DFT results

Within HSE06 + Boltzmann transport with a constant mean free path, BiPdSe (space group P213) (r2SCAN structure) (remark: the same calculation in r2SCAN missed its lab check; the mean Hall coefficient's sign depends on the scattering that is assumed) is found to have an ordinary Hall coefficient for ω_cτ ≪ 1 at 295 K (R_H < 0 for electrons) of 10.0 ×10⁻¹⁰ m³/C.
orthorhombic LuIrSi (space group Pnma) (r2SCAN-relaxed structure, b < a < c) was studied in HSE06 + Boltzmann transport with a constant mean free path (remark: the same calculation in r2SCAN missed its lab check; the mean Hall coefficient's sign depends on the scattering that is assumed), where its ordinary R_H (B ∥ a, B → 0, 295 K) equals 5.55 ×10⁻¹⁰ m³/C, its ordinary Hall effect (OHE) coefficient in a weak b-axis magnetic field at 295 K (negative for electrons) equals -2.25 ×10⁻¹⁰ m³/C, its weak-field ordinary Hall constant at 295 K for a c-axis field (positive if hole-like) equals -18.0 ×10⁻¹⁰ m³/C and its directional mean of the ordinary Hall coefficient for ω_cτ ≪ 1 at 295 K (R_H < 0 for electrons) equals -4.91 ×10⁻¹⁰ m³/C.